Compound & Symmetry & Case & Method & Remark & Result \\
\hline
the reaction NH2* + O* → NH* + OH* on Mo(111) & - & - & optB88-vdW//rev-vdW-DF2 & the same calculation in rev-vdW-DF2 missed its lab check & activation barrier with respect to the separately adsorbed reactants 0.80 eV \\
GaAs(100)-(2×2), ending in As-S pairs & - & band of the As-S stretch of S bonded to As and two Ga (mixed with the symmetric Ga-S stretch of S bonded to As and two Ga; one mode per cell), 1.3 nm² per periodic cell & DFT (PBEsol) & - & mean length of the bonds involved in the stretch 2.343 Å \\
non-crystalline InGaZnO4 formed by cooling at 270 kelvin per picosecond & - & O atom (bonded to 1 In and 2 Ga; 2.94 Å from the defect) at an O vacancy holding one H (charge +1; as H on metal; the missing O was bonded to 1 Ga and 3 Zn; nearest metals Ga at 1.8 Å, Zn at 2.1 Å, Zn at 2.3 Å, Zn at 2.8 Å and Zn at 2.9 Å) & LAK on r²SCAN geometries & such values missed their lab check; a learned potential made the glass & electric quadrupole coupling constant C_Q of the O-17 nucleus 4.87 MHz \\
conversion of surface-bound BH3 to surface-bound BH2 and one H adatom on Rh(111) with acac preadsorbed at an areal density of 1.3 nm⁻² & - & 1.57 nm² cell, acac: acetylacetonate & RPBE//rev-vdW-DF2 & a bond is so stretched that an adsorbate may be little more than its pieces & reverse E_a relative to isolated adsorbed products 0.20 eV \\
ordered inverse spinel Zn2SnO4 & P4122, No. 91 & Cl at an interstitial site, at the chemical-potential limit giving the lowest formation energy, Δμ(Cl) = -1.2 eV (elemental reference) & r²SCAN with HSE06 band edges & a lower state may be missing; the defect may not keep this charge in a larger cell; not checked against measurements & formation energy in the +2 charge state with the Fermi level at the valence band maximum 2.96 eV \\
amorphous Ga-Zn oxide (Ga:Zn = 1:2) & - & Zn atom (bonded to 4 O; 3.55 Å from the defect) at an O vacancy (charge 0; the missing O was bonded to 1 Ga and 2 Zn; nearest metals Ga at 1.5 Å, Zn at 1.6 Å, Zn at 2.0 Å, Ga at 3.1 Å and Zn at 3.6 Å) & DFT (r2SCAN) & not checked against measurements; a learned potential made the glass; with the core hole its sign may differ & initial-state Zn 1s core-level binding energy shift relative to the Zn average in the defect-free film 0.28 eV; initial-state ΔBE(Zn 1s) vs. the same atom without the defect -0.01 eV \\
amorphous Ga-Zn oxide (Ga:Zn = 1:1) & - & O atom (bonded to 2 Ga and 1 Zn; 2.84 Å from the defect) at an O vacancy holding one H (charge -1; as H on metal; the missing O was bonded to 3 Ga; nearest metals Ga at 1.8 Å, Ga at 1.9 Å, Ga at 2.3 Å, Zn at 3.1 Å and Zn at 3.2 Å) & DFT (r2SCAN) & not checked against measurements; a learned potential made the glass; metals trap two of the electrons, and in HSE06 such forms are almost never as stable as charge +1; without the cell's charged background, about 0.2 eV higher per unit of positive charge; with the core hole its sign may differ & initial-state O 1s core-level binding energy shift relative to the O average in the defect-free film 0.26 eV; initial-state ΔBE(O 1s) vs. the same atom without the defect -0.02 eV \\
gas-phase reaction C6H5NH2 + Si(OCH3)(OSiH3)3 → CH3OH + Si(OSiH3)3(NHC6H5) & - & second reactant: a molecular model of a methoxy group; surface modeled: silica & r²SCAN-D4//ωB97X-D3(BJ) & not checked against measurements & enthalpy of the singlet transition state relative to the separated reactants at 298 K 125.8 kJ mol⁻¹ \\
HNMe2 adsorbed on bare Cu2O(111) & - & 0.81 intact molecules per nm² & RPBE-D3//r²SCAN+rVV10 & - & electronic adsorption energy ΔE_ads, exothermic negative -1.88 eV \\
the gas-phase dissociation RhF2(OH) → RhF(OH) + F & - & - & CCSD(T)//ωB97X-D3(BJ) & not checked against measurements & ΔE_diss(0 K) 3.03 eV \\
dissociative ionization of gas-phase TaH5 by electron impact to give TaH4⁺ + H + 2e⁻ & - & - & CCSD(T)//ωB97X-D3(BJ) & not checked against measurements & thermochemical threshold at 0 K 10.53 eV \\
Ru(C6H6)(chd) adsorbed on Ru(10-15) & - & chd: 1,3-cyclohexadiene & detailed balance with unit sticking on rev-vdW-DF2 & this method missed its lab check on binding energies; some starts fell apart, so it may be short-lived & desorption rate constant at 200 °C, log10(k/s⁻¹) -25.9; desorption rate constant at 300 °C, log10(k/s⁻¹) -18.1; desorption rate constant at 400 °C, log10(k/s⁻¹) -12.7 \\